## wurtzite AlN [P63mc], N on Al's site, charge +2, C3v symmetry
HSE06 at r2SCAN's lattice results
⟨d(N–N)⟩ over 4 N neighbors of the defect N: 1.545 Å

## otherwise hydrogen-terminated Si(001) 2x1 surface, reaction SiCl3* + H* → SiCl2* + HCl(g) (elimination from an adsorbed fragment; the group's Cl leaves with the other site's H, and its Si atom bonds to that site) at the two atoms of one dimer (Ge-SiCl3 and Ge-H), in-plane supercell area 2.36 nm²
rev-vdW-DF2//r2SCAN+rVV10 results
remark: not checked against measurements
reaction barrier: 2.54 eV
barrier for the back reaction of the adsorbed products: 0.79 eV

## clean Mo(110), reaction [C4H9O3P]H* + MoO2Cl2 → [C4H9O3P]MoOCl2(OH)* at a full inhibitor layer of butylphosphonic acid (bound by BuPO3H2 → PC4H10O3* + ½ H2; 5.9 per nm²), in-plane cell area 1.54 nm², pressure of the gas 10 Pa
transition-state theory on optB88-vdW//r2SCAN+rVV10 results
remark: not checked against measurements; a higher saddle may lie on the way; with estimated vibrations
log10 of the back-reaction rate constant in s⁻¹ at 400 °C: -7.8
decadic logarithm of the reaction probability per incident molecule at 400 °C: -22.5

## (0001) LaF₃, reaction La* + 3 F* + 3 HI(g) → La vacancy + LaI3(g) + 3 HF(g) at a top La atom (originally bonded to 9 F), 1.33 nm² slab cell
rev-vdW-DF2//r2SCAN+rVV10 results
remark: r2SCAN+rVV10 missed its lab check on which materials etch
overall reaction energy per atom removed: 5.86 eV